Calculated properties

Within r2SCAN shifted to the HSE06 gap, tetragonal SrEuTiO₄ (strontium europium titanium oxide) (#107) is found to have a long-wavelength refractive index of 3.24, an ion-clamped dielectric constant of 10.5, an optical constant n at 589 nm of 1.52, a long-wavelength birefringence of 0.890, a birefringence at 589 nm of 0.548 and an optical absorption edge at 1 μm⁻¹ (direct transitions only) of 0.83 eV.
Within r2SCAN shifted to the HSE06 gap, monoclinic LiEu₂RuO₆ (lithium europium ruthenium oxide) (#14) is found to have a long-wavelength refractive index of 2.50, an ion-clamped dielectric constant of 6.23, an optical constant n at 589 nm of 2.85, a long-wavelength birefringence of 0.257, a birefringence at 589 nm of 0.534 and an optical absorption edge at 1 μm⁻¹ (direct transitions only) of 2.55 eV.
monoclinic Tc₂KO₂F₉ (#13) was studied in r2SCAN+rVV10 shifted to the HSE06 gap, where its long-wavelength refractive index equals 1.76, its ion-clamped dielectric constant equals 3.08, its optical constant n at 589 nm equals 1.79, its long-wavelength birefringence equals 0.131, its birefringence at 589 nm equals 0.140 and its Abbe number equals 28.
monoclinic Ba₄MgPu₃O₁₂ (barium magnesium plutonium oxide) (#12) was studied in r2SCAN shifted to the HSE06 gap, where its long-wavelength refractive index equals 2.13, its ion-clamped dielectric constant equals 4.55, its optical constant n at 589 nm equals 2.30, its long-wavelength birefringence equals 0.146, its birefringence at 589 nm equals 0.321 and its optical absorption edge at 1 μm⁻¹ (direct transitions only) equals 2.31 eV.
Within r2SCAN+rVV10 shifted to the HSE06 gap, monoclinic Cs₂NpBr₈ (cesium neptunium bromide) (#12) is found to have a long-wavelength refractive index of 1.82, an ion-clamped dielectric constant of 3.32, an optical constant n at 589 nm of 1.91, a long-wavelength birefringence of 0.397, a birefringence at 589 nm of 0.512 and an optical absorption edge at 1 μm⁻¹ (direct transitions only) of 2.82 eV.
Within r2SCAN shifted to the HSE06 gap, rhombohedral PmPuO₄ (promethium plutonium oxide) (#166) is found to have a long-wavelength refractive index of 2.33, an ion-clamped dielectric constant of 5.43, an optical constant n at 589 nm of 2.46, a long-wavelength birefringence of 0.059, a birefringence at 589 nm of 0.031 and an Abbe number of 11.
triclinic KSe₂Br₄ (#1) was studied in r2SCAN+rVV10 shifted to the HSE06 gap, where its long-wavelength refractive index equals 2.26, its ion-clamped dielectric constant equals 5.13, its optical constant n at 589 nm equals 2.51, its long-wavelength birefringence equals 0.165, its birefringence at 589 nm equals 0.252 and its optical absorption edge at 1 μm⁻¹ (direct transitions only) equals 2.67 eV.
Within r2SCAN shifted to the HSE06 gap, monoclinic Ca₂FeN₂ (calcium iron nitride) (#12) is found to have a long-wavelength refractive index of 2.70, an ion-clamped dielectric constant of 7.30, an optical constant n at 589 nm of 3.43, a long-wavelength birefringence of 0.300, a birefringence at 589 nm of 0.285 and an optical absorption edge at 1 μm⁻¹ (direct transitions only) of 1.77 eV.
monoclinic K₂PbTh₂Te₆ (potassium lead thorium telluride) (#12) was studied in r2SCAN+rVV10 shifted to the HSE06 gap, where its long-wavelength refractive index equals 2.61, its ion-clamped dielectric constant equals 6.84, its optical constant n at 589 nm equals 2.95, its long-wavelength birefringence equals 0.282, its birefringence at 589 nm equals 0.465 and its optical absorption edge at 1 μm⁻¹ (direct transitions only) equals 2.69 eV.
cubic ordered Mg₀.₇₅Hg₀.₂₅Po (#215) was studied in r2SCAN+rVV10 shifted to the HSE06 gap, where its long-wavelength refractive index equals 2.90, its ion-clamped dielectric constant equals 8.39, its optical constant n at 589 nm equals 3.23, its optical absorption edge at 1 μm⁻¹ (direct transitions only) equals 0.93 eV, its computed energy difference ΔE (absorption onset minus band gap) equals 0.04 eV and its optical absorption edge at 10 μm⁻¹ (direct transitions only) equals 1.86 eV.
Within r2SCAN+rVV10 shifted to the HSE06 gap, chalcopyrite InAgSe₂ is found to have a long-wavelength refractive index of 2.76, an ion-clamped dielectric constant of 7.61, an optical constant n at 589 nm of 2.89, a long-wavelength birefringence of 0.005, a birefringence at 589 nm of 0.112 and an optical absorption edge at 1 μm⁻¹ (direct transitions only) of 1.03 eV. Experimentally, InAgSe2 (I-42d) has a refractive index of 2.62 (chalcopyrite, at 10600 nm), an electronic permittivity of 7.2 (298 K) and a size of the birefringence of 0.003 (ne > no).
Within r2SCAN+U shifted to the HSE06 gap, tetragonal Rb₂NaMnF₆ (rubidium sodium manganese fluoride) (#139) is found to have a long-wavelength refractive index of 1.48, an ion-clamped dielectric constant of 2.18, an optical constant n at 589 nm of 1.49, a long-wavelength birefringence of 0.050, a birefringence at 589 nm of 0.053 and an Abbe number of 61.
rhombohedral FrTlS₂O₈ (#148) was studied in r2SCAN shifted to the HSE06 gap, where its long-wavelength refractive index equals 1.69, its ion-clamped dielectric constant equals 2.86, its optical constant n at 589 nm equals 1.72, its long-wavelength birefringence equals 0.023, its birefringence at 589 nm equals 0.029 and its Abbe number equals 32.
monoclinic Mg₂TeO₅ (#15) was studied in r2SCAN shifted to the HSE06 gap, where its long-wavelength refractive index equals 1.79, its ion-clamped dielectric constant equals 3.21, its optical constant n at 589 nm equals 1.82, its long-wavelength birefringence equals 0.055, its birefringence at 589 nm equals 0.057 and its Abbe number equals 45.
monoclinic Fr₃S₂O₈ (#12) was studied in r2SCAN shifted to the HSE06 gap, where its long-wavelength refractive index equals 2.61, its ion-clamped dielectric constant equals 6.83, its optical constant n at 589 nm equals 1.60, its long-wavelength birefringence equals 2.135, its birefringence at 589 nm equals 0.285 and its optical absorption edge at 1 μm⁻¹ (direct transitions only) equals 0.57 eV.
trigonal ZnCoPuO₆ (zinc cobalt plutonium oxide) (#163) was studied in r2SCAN+U shifted to the HSE06 gap, where its long-wavelength refractive index equals 2.58, its ion-clamped dielectric constant equals 6.67, its optical constant n at 589 nm equals 2.83, its long-wavelength birefringence equals 0.285, its birefringence at 589 nm equals 0.319 and its optical absorption edge at 1 μm⁻¹ (direct transitions only) equals 2.49 eV.